Calculated properties

Ir₂CrV (P4/mmm) | r²SCAN+SOC | magnetic anisotropy constant 2.09 MJ/m³ | magnetic anisotropy energy 0.71 meV per magnetic atom
Ga₃Ho₅ (P6₃/mcm) | DFT-r2SCAN | field gradient Vzz (Ga) 6.77 ×10²¹ V/m² | field gradient's asymmetry (Ga) 0.18 | quadrupole coupling size (Ga) 28.0 MHz | highest NQR line (Ga) 14.1 MHz
SnSb2Te4 (R-3m), holes | r²SCAN+SOC (remark: The undoped crystal's own electrons and holes change the coefficient by 10 μV/K or more up to 10¹⁸ per cm³ at 300 K, up to 10¹⁹ at 600 K and up to 10²⁰ at 900 K, and the second set's often at heavier doping and lower temperature too. Those values hang on the gap, and on giving electrons and holes the same relaxation time. r2SCAN usually makes a gap too narrow. HSE06 gives these bands a gap of 0.12 eV) | highest power factor over relaxation time (300 K) 27 ×10¹⁰ W/(m K² s) | highest power factor over relaxation time (600 K) 57 ×10¹⁰ W/(m K² s) | highest power factor over relaxation time (900 K) 85 ×10¹⁰ W/(m K² s)
Pt₂PdMgB (P4/mmm) | DFT-r2SCAN | field gradient Vzz (Pd) -2.40 ×10²¹ V/m²